Relaxed structures from a DFT study of these cases:
- a Ga dangling bond (backed by three N) with added F near the interface of HfO2 on GaN(0001)
- a Ga dangling bond (backed by three N) near the interface of HfO2 on GaN(0001)

They can include metastable forms and reference structures, such as a clean host or a free molecule. Learned potentials proposed many of the starting structures, and made any amorphous part.

A periodic cell (FGa75H4Hf36N75O73, charge +2, net moment 1 μB), relaxed in r2SCAN:
264
Lattice="11.4785 0 0 -0.4415 11.47 0 0.3635 -0.1144 23.3649" pbc="T T T"
N 1.049 10.354 0.031
N 6.742 0.465 0.059
N 0.663 1.737 0.11
N 8.951 2.701 0.08
N 5.782 3.461 0.098
N 10.311 7.944 0.093
N 7.009 8.687 0.126
N 2.631 4.043 0.212
N 8.009 5.665 0.169
N 4.93 6.451 0.17
N 1.96 7.103 0.162
N 4.195 9.41 0.194
N 9.384 11.082 0.173
N 3.693 1.062 0.304
N 11.124 4.799 0.329
Ga 0.708 8.519 0.545
Ga 8.803 9.236 0.461
Ga 9.808 6.139 0.633
Ga 2.851 10.679 0.727
Ga 8.494 0.931 0.761
Ga 5.421 1.699 0.841
Ga 10.742 2.929 0.771
Ga 7.538 3.85 0.8
Ga 4.417 4.648 0.781
Ga 5.865 10.124 0.819
Ga 0.162 0.025 0.895
Ga 1.426 5.385 0.893
Ga 6.68 6.927 0.936
Ga 3.628 7.696 0.934
Ga 2.321 2.284 0.951
N 8.881 9.269 2.478
N 9.815 6.116 2.601
Ga 10.291 7.984 2.567
N 0.631 8.478 2.579
N 8.509 0.826 2.723
N 10.721 3.072 2.75
N 2.775 10.732 2.727
N 0.105 0.015 2.804
N 5.417 1.596 2.778
N 7.613 3.884 2.759
N 4.492 4.641 2.765
N 1.417 5.397 2.83
N 6.735 6.926 2.839
N 5.875 10.026 2.777
N 2.313 2.312 2.864
N 3.636 7.686 2.853
Ga 6.751 0.326 3.409
Ga 3.658 1.028 3.414
Ga 8.942 2.595 3.393
Ga 5.836 3.385 3.405
Ga 2.749 4.117 3.444
Ga 11.121 4.878 3.387
Ga 8.087 5.66 3.412
Ga 4.953 6.401 3.449
Ga 1.847 7.189 3.415
Ga 7.215 8.74 3.374
Ga 4.106 9.486 3.405
Ga 1.018 10.21 3.378
Ga 9.351 10.956 3.352
Ga 0.538 1.805 3.451
F 9.836 8.053 4.454
N 0.976 10.192 5.346
N 9.356 10.939 5.335
N 6.738 0.276 5.355
N 3.637 1.026 5.358
N 0.524 1.788 5.389
N 8.938 2.567 5.356
N 5.838 3.344 5.353
N 2.736 4.105 5.39
N 11.113 4.862 5.363
N 8.07 5.64 5.372
N 4.966 6.397 5.39
N 1.846 7.161 5.375
N 7.191 8.701 5.358
N 4.079 9.447 5.361
N 10.24 7.913 5.907
Ga 11.557 -0.005 5.997
Ga 8.496 0.781 5.999
Ga 5.409 1.543 5.974
Ga 2.305 2.3 5.987
Ga 10.695 3.066 6.035
Ga 7.603 3.836 5.991
Ga 4.514 4.611 6.004
Ga 1.403 5.37 6.022
Ga 6.731 6.92 6.023
Ga 3.634 7.664 6.01
Ga 5.835 9.959 6
Ga 2.755 10.715 5.994
Ga 0.634 8.454 6.105
Ga 9.788 6.012 6.157
Ga 8.819 9.295 6.202
N 5.408 1.504 7.908
N 2.297 2.28 7.927
N 7.607 3.817 7.941
N 4.512 4.59 7.94
N 2.726 10.684 7.938
N 11.546 -0.007 7.952
N 8.491 0.741 7.957
N 10.694 3.061 8.007
N 1.395 5.346 7.987
N 6.705 6.898 7.985
N 3.598 7.638 7.969
N 0.509 8.395 8.036
N 5.821 9.922 7.952
N 9.791 6.089 8.079
N 8.878 9.203 8.111
Ga 3.639 1.009 8.529
Ga 5.826 3.286 8.531
Ga 6.716 0.226 8.589
Ga 0.553 1.76 8.604
Ga 8.91 2.52 8.588
Ga 2.753 4.058 8.55
Ga 7.997 5.597 8.633
Ga 4.928 6.368 8.611
Ga 1.848 7.12 8.643
Ga 4.06 9.422 8.602
Ga 0.955 10.207 8.592
Ga 11.129 4.839 8.696
Ga 10.199 7.897 8.709
Ga 7.112 8.676 8.711
Ga 9.369 10.976 8.704
N 3.656 0.993 10.446
N 6.716 0.188 10.533
N 5.825 3.252 10.451
N 2.783 4.024 10.485
N 0.94 10.185 10.513
N 0.575 1.752 10.583
N 8.902 2.473 10.558
N 7.977 5.573 10.566
N 4.891 6.349 10.576
N 1.811 7.1 10.614
N 4.042 9.406 10.557
N 11.122 4.842 10.693
N 10.189 7.874 10.654
N 7.114 8.667 10.653
N 9.385 10.939 10.653
Ga 5.409 1.488 11.131
Ga 2.39 2.252 11.121
Ga 10.678 3.013 11.092
Ga 7.553 3.765 11.066
Ga 4.543 4.519 11.135
Ga 0.481 8.433 11.14
Ga 2.717 10.706 11.068
Ga 8.44 0.666 11.203
Ga 1.492 5.256 11.158
Ga 6.673 6.875 11.19
Ga 3.578 7.646 11.206
Ga 11.591 -0.037 11.271
Ga 9.703 6.102 11.32
Ga 5.769 9.94 11.308
Ga 8.882 9.157 11.396
O 2.493 10.98 12.849
O 5.386 1.257 12.927
O 10.585 2.763 12.942
O 7.5 3.603 12.921
H 8.862 9.252 12.946
O 2.525 2.312 13.007
O 4.833 4.191 12.957
O 2.103 5.217 12.957
O 6.402 6.822 13.025
O 0.631 8.576 13.009
O 0.334 0.011 13.143
O 8.292 0.572 13.131
O 9.197 6.195 13.079
O 3.387 7.819 13.092
O 5.628 9.904 13.165
Hf 0.699 1.868 13.941
Hf 8.812 2.423 13.921
Hf 1.526 6.977 13.895
Hf 3.966 0.748 14.109
Hf 6.479 5.033 14.121
Hf 5.119 7.956 14.203
Hf 1.24 10.129 14.33
Hf 3.381 4.292 14.355
O 11.413 5.91 14.646
O 4.714 5.969 14.655
Hf 6.907 10.979 14.656
Hf 9.403 6.15 15.008
O 6.826 8.914 14.957
O 1.479 3.346 15.117
O 8.825 4.076 15.056
O 3.11 10.359 15.121
O 1.9 0.765 15.168
O 10.464 1.791 15.361
O 4.036 2.439 15.409
O 2.398 5.843 15.433
O 5.596 0.315 15.523
O 1.435 8.216 15.482
O 7.77 1.677 15.598
O 7.409 6.314 15.65
O 5.98 4.044 15.815
O -0.115 10.138 15.811
O 8.577 10.628 15.886
O 4.271 8.268 16.136
O 9.7 7.879 16.237
Hf 0.665 4.834 16.273
Hf 10.684 0.127 16.665
Hf 6.011 2.14 16.695
Hf 7.799 8.675 16.657
O 9.941 5.206 16.796
Hf 4.215 10.284 16.803
Hf 2.533 2.033 16.873
Hf 9.276 3.058 16.922
Hf 2.946 7.012 17.029
O 6.273 10.105 17.081
Hf 0.015 8.533 17.153
O 2.401 4.116 17.253
O 4.521 5.741 17.368
Hf 6.555 5.398 17.458
O 0.715 6.476 17.466
O 3.533 0.336 17.649
O 7.461 3.392 17.631
O 11.288 3.562 17.589
O 0.882 1.219 17.66
O 2.044 8.78 17.886
O 9.773 1.369 18.024
O 6.782 7.446 17.966
O 4.22 2.613 18.202
O 10.667 10.156 18.178
O 6.117 0.848 18.35
O 8.233 9.45 18.64
Hf 10.33 5.567 18.744
O 8.367 5.771 18.747
Hf 3.628 4.524 18.846
O 4.455 9.738 18.805
O 10.53 7.571 19.103
Hf 6.42 10.464 19.106
Hf 11.497 2.311 19.218
O 2.927 6.53 19.169
O 5.723 4.677 19.254
O 9.906 3.676 19.531
Hf 4.312 0.922 19.594
O 1.786 3.381 19.587
Hf 7.887 7.507 19.748
Hf 2.879 8.85 19.704
Hf 9.676 10.413 19.911
O 11.389 0.559 20.312
O 2.45 10.686 20.305
O 8.367 0.075 20.377
O 6.472 8.867 20.432
O 5.284 11.363 20.715
O 5.424 2.342 20.779
O 1.409 7.887 20.878
O 3.78 4.62 21.014
O 9.947 5.86 21.034
O 9.086 8.674 20.987
O 2.773 1.525 21.075
O 4.025 7.918 21.121
O 11.238 9.786 21.123
O 7.795 3.261 21.18
Hf 5.98 4.269 21.157
O 6.82 6.367 21.16
Hf 10.902 7.739 21.208
Hf 7.059 1.203 21.425
O 11.396 2.867 21.352
Hf 1.475 -0.106 21.494
Hf 9.706 3.885 21.527
Hf 2.689 6.385 21.456
O 1.119 5.229 21.55
Hf 1.893 3.321 21.65
Hf 5.779 8.006 22.054
H 9.826 11.141 22.538
H 8.139 5.782 22.561
H 4.006 1.071 22.655

A periodic cell (FGa75H4Hf36N75O73, net moment 1 μB), relaxed in r2SCAN:
264
Lattice="11.4785 0 0 -0.4415 11.47 0 0.3635 -0.1144 23.3649" pbc="T T T"
N 2.591 3.931 0.042
N 1.853 7.055 0.027
N 6.708 0.392 0.083
N 0.591 1.516 0.092
N 5.785 3.336 0.065
N 4.901 6.346 0.084
N 10.255 7.875 0.074
N 1.006 10.228 0.104
N 10.977 4.703 0.173
N 8 5.612 0.234
N 7.002 8.615 0.202
N 4.171 9.327 0.201
N 9.33 10.907 0.328
N 3.663 0.954 0.353
Ga 10.704 2.794 0.626
Ga 1.329 5.281 0.639
Ga 4.377 4.534 0.711
Ga 0.567 8.414 0.682
Ga 8.813 9.063 0.723
Ga 8.466 0.807 0.779
Ga 7.546 3.758 0.757
Ga 9.81 6.124 0.751
Ga 5.839 10.056 0.843
Ga 2.802 10.571 0.763
Ga 5.386 1.593 0.874
Ga 2.238 2.184 0.865
Ga 6.622 6.84 0.931
Ga 3.559 7.58 0.85
Ga -0.329 11.348 0.985
N 10.605 2.857 2.561
N 1.434 5.358 2.563
N 8.45 0.722 2.746
N 7.574 3.788 2.733
N 4.437 4.546 2.71
N 9.779 6.069 2.748
N 0.513 8.372 2.691
N 8.886 9.1 2.723
N 5.369 1.518 2.805
N 2.245 2.245 2.806
Ga 11.115 4.699 2.831
N 6.67 6.826 2.838
N 3.581 7.601 2.788
N 5.823 9.947 2.798
N 2.727 10.648 2.756
N -0.373 11.393 2.879
Ga 6.699 0.245 3.43
Ga 3.588 0.969 3.4
Ga 8.898 2.5 3.375
Ga 5.79 3.314 3.39
Ga 2.654 4.058 3.397
Ga 8.024 5.555 3.422
Ga 4.883 6.307 3.415
Ga 1.796 7.078 3.364
Ga 10.235 7.862 3.379
Ga 7.13 8.638 3.411
Ga 4.052 9.394 3.397
Ga 0.979 10.119 3.425
Ga 9.311 10.887 3.408
Ga 0.471 1.758 3.462
F 0.458 3.934 4.331
N 5.828 3.292 5.349
N 1.802 7.066 5.346
N 6.704 0.225 5.374
N 3.598 0.974 5.356
N 0.486 1.692 5.429
N 8.931 2.523 5.354
N 2.746 4.057 5.386
N 7.994 5.586 5.378
N 4.904 6.339 5.368
N 10.204 7.885 5.355
N 7.127 8.632 5.371
N 4.042 9.383 5.359
N 0.955 10.116 5.383
N 9.321 10.911 5.367
Ga 8.468 0.73 6.011
Ga 5.37 1.498 5.969
Ga 2.267 2.255 5.985
Ga 7.596 3.787 6
Ga 4.499 4.552 6.003
N 11.029 4.872 6.025
Ga 6.657 6.861 6.012
Ga 3.571 7.606 5.996
Ga 0.494 8.342 6.026
Ga 8.881 9.152 6.03
Ga 5.804 9.905 6.002
Ga 2.719 10.656 5.996
Ga 11.097 11.389 6.016
Ga 10.668 2.975 6.122
Ga 1.428 5.314 6.097
Ga 9.684 6.182 6.09
N 5.387 1.481 7.913
N 2.28 2.255 7.941
N 2.717 10.66 7.947
N 8.468 0.712 7.971
N 7.598 3.782 7.957
N 4.505 4.557 7.95
N 6.669 6.862 7.978
N 3.576 7.615 7.965
N 0.486 8.357 7.992
N 8.89 9.149 7.992
N 5.804 9.898 7.953
N 11.097 11.423 7.974
N 10.669 2.991 8.103
N 1.426 5.326 8.071
N 9.743 6.121 8.06
Ga 3.621 0.985 8.54
Ga 5.817 3.258 8.543
Ga 6.693 0.202 8.589
Ga 0.547 1.713 8.638
Ga 8.885 2.48 8.627
Ga 2.753 4.021 8.586
Ga 11.098 4.833 8.644
Ga 7.979 5.578 8.623
Ga 4.9 6.344 8.609
Ga 7.125 8.65 8.646
Ga 4.046 9.396 8.599
Ga 0.945 10.158 8.579
Ga 1.829 7.117 8.654
Ga 10.194 7.891 8.692
Ga 9.351 10.918 8.66
N 6.705 0.19 10.538
N 3.65 0.992 10.465
N 5.818 3.244 10.47
N 2.777 4.017 10.52
N 0.938 10.184 10.517
N 0.577 1.745 10.611
N 8.887 2.469 10.595
N 7.968 5.573 10.567
N 4.878 6.347 10.578
N 1.799 7.115 10.636
N 10.184 7.88 10.647
N 7.117 8.671 10.601
N 4.034 9.406 10.557
N 9.377 10.925 10.629
N 11.105 4.85 10.676
Ga 10.678 3.019 11.085
Ga 7.544 3.769 11.084
Ga 4.535 4.518 11.144
Ga 2.711 10.706 11.093
Ga 8.44 0.656 11.198
Ga 5.4 1.48 11.162
Ga 2.384 2.247 11.152
Ga 1.473 5.265 11.155
Ga 6.666 6.89 11.161
Ga 3.572 7.652 11.212
Ga 0.466 8.445 11.155
Ga 11.582 -0.037 11.282
Ga 9.7 6.107 11.318
Ga 5.772 9.934 11.281
Ga 8.872 9.154 11.378
O 10.603 2.805 12.943
O 7.511 3.668 12.948
H 8.836 9.25 12.927
O 2.506 11.031 12.873
O 5.376 1.285 12.966
O 2.53 2.373 13.042
O 4.83 4.23 12.968
O 2.09 5.267 12.964
O 6.418 6.91 13.001
O 0.624 8.639 13.025
O 8.309 0.61 13.121
O 9.231 6.228 13.091
O 3.397 7.883 13.095
O 5.638 9.931 13.142
O 0.335 0.076 13.153
Hf 8.826 2.473 13.921
Hf 1.55 7.052 13.891
Hf 0.707 1.937 13.991
Hf 6.469 5.117 14.101
Hf 3.926 0.844 14.165
Hf 5.152 8.054 14.192
Hf 3.376 4.36 14.364
Hf 1.244 10.204 14.353
O 4.721 6.048 14.627
O 11.449 5.995 14.679
Hf 6.894 11.091 14.658
Hf 9.444 6.195 15.024
O 6.836 9.012 14.98
O 8.958 4.115 15.069
O 1.881 0.819 15.178
O 1.494 3.429 15.186
O 3.1 10.468 15.174
O 10.474 1.847 15.375
O 2.429 5.935 15.433
O 5.578 0.418 15.548
O 7.772 1.719 15.548
O 3.99 2.546 15.465
O 1.48 8.284 15.489
O 7.45 6.345 15.592
O 6.043 4.115 15.789
O -0.139 10.162 15.812
O 8.571 10.731 15.87
O 4.32 8.405 16.124
O 9.711 7.95 16.242
Hf 0.711 4.956 16.321
Hf 10.73 0.188 16.675
Hf 6.02 2.245 16.708
Hf 7.851 8.854 16.66
Hf 9.374 3.147 16.92
O 10.005 5.265 16.862
Hf 4.219 10.42 16.852
Hf 2.524 2.214 17.045
Hf 2.997 7.163 16.993
O 6.269 10.209 17.118
Hf 0.01 8.607 17.194
O 2.451 4.355 17.337
O 4.672 5.889 17.301
Hf 6.702 5.488 17.428
O 0.72 6.602 17.528
O 0.857 1.192 17.567
O 7.548 3.475 17.601
O 11.414 3.586 17.579
O 3.567 0.529 17.713
O 6.898 7.54 17.92
O 2.08 8.935 17.855
O 9.807 1.433 18.049
O 4.433 2.838 18.11
O 10.663 10.221 18.209
O 6.144 0.949 18.352
O 8.226 9.609 18.664
Hf 3.847 4.743 18.763
Hf 10.425 5.663 18.844
O 8.441 5.84 18.794
O 4.464 9.881 18.844
O 3.075 6.739 19.057
O 10.431 7.688 19.117
Hf 11.527 2.274 19.183
O 5.875 4.875 19.249
Hf 6.419 10.611 19.16
O 2.109 2.76 19.303
Hf 4.35 1.146 19.638
O 10.054 3.745 19.584
Hf 7.94 7.619 19.711
Hf 2.881 8.992 19.701
Hf 9.662 10.523 19.956
O 11.434 0.594 20.323
O 8.382 0.215 20.438
O 6.469 8.962 20.444
O 2.397 10.774 20.359
O 5.548 2.53 20.701
O 1.307 5.164 20.692
O 5.745 0.086 20.751
O 1.349 7.96 20.773
O 3.869 4.727 20.912
O 9.055 8.785 21.003
O 10.049 5.933 21.057
O 4.019 7.963 21.088
O 7.909 3.487 21.224
Hf 6.123 4.448 21.162
O 6.903 6.486 21.157
O 2.967 1.528 21.309
O 11.649 2.902 21.28
Hf 2.625 6.479 21.311
Hf 10.854 7.872 21.279
O 11.175 9.9 21.257
Hf 2.136 3.373 21.376
Hf 7.111 1.386 21.522
Hf 1.46 -0.029 21.629
Hf 9.938 3.96 21.606
Hf 5.79 8.043 22.038
H 8.23 5.744 22.613
H 3.999 0.946 22.7
H 9.801 10.788 22.681
N 9.25 2.431 23.32

A periodic cell (FGa75H4Hf36N75O73, charge +4, net moment 1 μB), relaxed in HSE06:
264
Lattice="11.4785 0 0 -0.4415 11.47 0 0.3635 -0.1144 23.3649" pbc="T T T"
N 8.905 2.653 0.042
N 10.285 7.943 0.046
N 6.746 0.44 0.094
N 0.675 1.579 0.082
Ga 10.794 2.915 0.108
N 5.784 3.403 0.114
N 1.028 10.276 0.1
N 2.642 3.979 0.186
N 8.007 5.647 0.19
N 4.917 6.41 0.151
N 1.937 7.125 0.175
N 7.04 8.654 0.206
N 4.215 9.377 0.222
N 3.692 0.998 0.311
N 9.364 10.995 0.33
Ga 1.434 5.36 0.743
Ga 9.776 6.226 0.697
Ga 0.602 8.454 0.673
Ga 8.844 9.137 0.697
Ga 2.834 10.609 0.73
Ga 8.499 0.9 0.78
Ga 7.537 3.823 0.775
Ga 4.415 4.605 0.765
N 11.058 4.756 0.753
Ga 5.879 10.098 0.833
Ga 5.416 1.646 0.859
Ga 2.309 2.223 0.891
Ga 3.619 7.664 0.922
Ga 6.644 6.898 0.951
Ga -0.289 11.397 0.955
N 10.895 2.433 2.529
Ga 11.115 5.095 2.698
N 9.673 6.266 2.728
N 0.535 8.36 2.705
N 8.897 9.21 2.716
N 2.769 10.674 2.749
N 8.479 0.801 2.769
N 5.43 1.555 2.801
N 2.369 2.243 2.835
N 7.512 3.883 2.761
N 4.439 4.608 2.761
N 1.464 5.361 2.813
N 5.854 9.982 2.793
N 6.67 6.889 2.856
N 3.615 7.651 2.852
N -0.307 11.333 2.868
N 10.344 3.294 3.1
Ga 6.72 0.246 3.431
Ga 3.715 0.949 3.419
Ga 5.743 3.366 3.407
Ga 2.718 4.063 3.434
Ga 8.003 5.639 3.442
Ga 1.854 7.136 3.426
Ga 10.227 7.983 3.379
Ga 7.16 8.691 3.409
Ga 4.099 9.431 3.411
Ga 1.054 10.061 3.417
Ga 9.337 10.954 3.419
Ga 4.906 6.363 3.451
Ga 0.865 1.434 3.576
Ga 8.533 2.513 3.558
N 6.72 0.239 5.373
N 3.624 0.989 5.366
N 0.54 1.747 5.411
N 8.88 2.531 5.438
N 5.829 3.308 5.361
N 2.722 4.05 5.389
N 8.033 5.591 5.391
N 4.926 6.355 5.395
N 1.831 7.121 5.389
N 10.244 7.9 5.357
N 7.159 8.654 5.37
N 4.073 9.414 5.369
N 0.986 10.149 5.377
N 9.353 10.947 5.373
F 11.108 4.79 5.559
Ga 5.397 1.508 5.997
Ga 2.333 2.265 6.049
Ga 4.521 4.574 6.023
Ga 6.671 6.896 6.034
Ga 3.625 7.655 6.03
Ga 8.897 9.18 6.044
Ga 5.828 9.918 6.021
Ga 2.753 10.67 6.019
Ga 11.12 11.379 6.045
Ga 8.454 0.693 6.069
Ga 10.629 2.834 6.125
Ga 7.56 3.833 6.073
Ga 1.603 5.393 6.11
Ga 9.643 6.271 6.108
Ga 0.519 8.386 6.056
N 5.406 1.486 7.921
N 4.502 4.565 7.949
N 11.554 -0.028 7.969
N 8.486 0.712 7.991
N 2.298 2.258 7.96
N 10.687 3.028 8.012
N 7.596 3.797 7.986
N 1.4 5.324 7.996
N 9.79 6.099 7.991
N 6.693 6.869 7.979
N 3.595 7.616 7.976
N 0.501 8.372 7.992
N 8.91 9.149 7.989
N 5.824 9.9 7.958
N 2.735 10.664 7.951
Ga 6.704 0.199 8.611
Ga 3.647 0.979 8.558
Ga 0.563 1.724 8.644
Ga 8.887 2.489 8.628
Ga 5.81 3.263 8.568
Ga 2.759 4.029 8.596
Ga 7.998 5.592 8.63
Ga 4.921 6.349 8.629
Ga 4.066 9.399 8.617
Ga 0.966 10.17 8.589
Ga 11.111 4.84 8.658
Ga 1.84 7.13 8.652
Ga 10.216 7.894 8.687
Ga 7.141 8.655 8.665
Ga 9.369 10.914 8.678
N 6.72 0.181 10.536
N 3.664 0.985 10.463
N 5.82 3.243 10.474
N 2.779 4.019 10.507
N 7.989 5.573 10.549
N 0.948 10.178 10.505
N 0.576 1.748 10.589
N 8.904 2.469 10.569
N 11.119 4.843 10.641
N 4.893 6.339 10.579
N 1.81 7.101 10.607
N 10.2 7.869 10.621
N 7.131 8.657 10.606
N 4.047 9.396 10.559
N 9.391 10.918 10.622
Ga 2.394 2.24 11.135
Ga 10.683 3.018 11.083
Ga 7.552 3.771 11.068
Ga 0.482 8.435 11.143
Ga 2.722 10.694 11.081
Ga 8.453 0.649 11.191
Ga 5.418 1.474 11.156
Ga 4.54 4.516 11.157
Ga 1.486 5.262 11.16
Ga 6.68 6.877 11.177
Ga 3.581 7.64 11.213
Ga 11.592 -0.049 11.268
Ga 9.711 6.108 11.305
Ga 5.785 9.923 11.281
Ga 8.887 9.142 11.37
O 5.419 1.238 12.947
O 10.599 2.797 12.924
O 7.501 3.645 12.918
H 8.864 9.244 12.923
O 2.491 11.002 12.851
O 2.53 2.317 13.006
O 4.817 4.205 12.972
O 2.09 5.259 12.955
O 6.408 6.843 13.009
O 0.639 8.611 13.004
O 0.336 0.043 13.131
O 8.316 0.599 13.106
O 9.232 6.237 13.056
O 3.398 7.846 13.087
O 5.663 9.902 13.134
Hf 0.699 1.901 13.94
Hf 8.823 2.458 13.893
Hf 1.535 7.025 13.898
Hf 3.953 0.789 14.106
Hf 6.462 5.059 14.118
Hf 5.137 7.989 14.196
Hf 1.236 10.174 14.335
Hf 3.373 4.341 14.371
O 4.712 6.01 14.643
O 11.418 5.972 14.648
Hf 6.885 11.024 14.601
O 8.884 4.112 15.02
Hf 9.405 6.21 14.988
O 6.814 8.973 14.978
O 1.48 3.401 15.091
O 3.105 10.431 15.125
O 1.886 0.806 15.168
O 10.461 1.82 15.335
O 4.03 2.475 15.407
O 2.398 5.908 15.435
O 5.605 0.359 15.516
O 1.437 8.27 15.489
O 7.769 1.744 15.567
O 7.408 6.305 15.609
O 5.959 4.087 15.822
O -0.134 10.18 15.809
O 8.555 10.704 15.866
O 4.27 8.341 16.123
O 9.688 7.939 16.232
Hf 0.671 4.89 16.252
Hf 10.672 0.173 16.647
Hf 6.039 2.192 16.684
Hf 7.819 8.81 16.667
O 9.93 5.262 16.784
Hf 4.224 10.353 16.799
Hf 2.548 2.084 16.865
Hf 9.289 3.122 16.867
Hf 2.939 7.11 17.013
O 6.264 10.169 17.118
O 2.42 4.175 17.212
Hf -0.002 8.598 17.162
Hf 6.586 5.467 17.435
O 4.535 5.837 17.359
O 11.286 3.585 17.513
O 0.682 6.525 17.476
O 3.536 0.402 17.645
O 0.884 1.259 17.644
O 7.485 3.462 17.603
O 6.838 7.513 17.936
O 2.035 8.849 17.89
O 9.788 1.432 18.015
O 4.191 2.674 18.222
O 10.655 10.24 18.187
O 6.112 0.927 18.354
Hf 10.345 5.684 18.702
O 8.225 9.56 18.654
Hf 3.648 4.62 18.778
O 8.371 5.821 18.762
O 4.442 9.863 18.821
Hf 11.505 2.331 19.141
O 10.486 7.667 19.074
Hf 6.415 10.554 19.133
O 5.72 4.743 19.232
O 2.924 6.61 19.154
O 1.729 3.44 19.532
O 9.995 3.765 19.524
Hf 4.317 0.985 19.588
Hf 7.903 7.59 19.724
Hf 2.881 8.958 19.702
Hf 9.66 10.535 19.918
O 8.356 0.184 20.396
O 11.396 0.695 20.372
O 6.477 8.926 20.44
O 2.446 10.758 20.356
O 5.736 -0.019 20.74
O 5.416 2.416 20.785
O 1.383 7.98 20.843
O 3.751 4.693 20.967
O 9.943 5.975 21.002
O 9.078 8.781 20.955
O 2.773 1.591 21.068
O 7.756 3.366 21.146
Hf 5.946 4.351 21.121
O 4.038 8.009 21.118
O 6.836 6.424 21.155
Hf 10.874 7.869 21.225
O 11.196 9.912 21.168
Hf 9.613 4.045 21.419
Hf 2.657 6.512 21.407
Hf 7.046 1.289 21.47
Hf 2.018 3.45 21.526
Hf 1.469 -0.029 21.556
O 11.388 3.067 21.56
O 1.177 5.297 21.605
Hf 5.799 8.037 22.048
H 8.118 5.813 22.599
H 4.041 0.997 22.662
H 9.818 10.891 22.683
